Simulation summary

compound & space group & functional & remark & energy of formation [eV/atom] \\
\hline
SrAgTeCl & P4/nmm & TPSS & - & -1.40 \\
TiVWCo9 & R3m & PBEsol & - & -0.22 \\
Al₄NiCo₅Nb₂ & I4/mmm & PBEsol & - & -0.47 \\
Gd₃S₂F₄ & I4/mmm & HSE06 & doubtful: it includes the strain energy of another functional's geometry & -3.30 \\
Ni5GaAs & P4/mmm & PET-OMat-S (machine-learned potential) & - & -0.27 \\
Ba2PbS3 & P-3m1 & r²SCAN+D3(BJ) & doubtful: it includes the strain energy of another functional's geometry & -1.89 \\
CoAsS₃ & C2/m & r²SCAN+rVV10 & - & -0.29 \\
TiCo6Al5 & Cmmm & PBEsol & - & -0.62 \\
Cu₃Sc₃SeS₅ & P31m & PET-OMat-S (machine-learned potential) & - & -1.25 \\
PbCa2NP & P4/mmm & RPA@r²SCAN & - & -0.52 \\
NbCrP & P-62m & PBEsol & - & -0.82 \\
GaSnInF₆ & P3 & rev-vdW-DF2 & - & -2.38 \\
AlCu₂Sr₂ & R-3m & PBEsol & - & -0.16 \\
HgPdCs₂Br₆ & I4/mmm & PET-MAD-S 1.6 (machine-learned potential) & - & -1.28 \\
HgAgNi₈La₄Sb₆ & I-42m & r2SCAN & - & -0.67 \\
MgRuIn & Amm2 & PBEsol & - & -0.03 \\